DFT results

Within WC, tetragonal Y<sub>2</sub>SiS (space group I4<sub>1</sub>/amd, No. 141) is found to have a DOS near E<sub>F</sub> (about ±0.4 eV) of 0.288 states/eV per atom.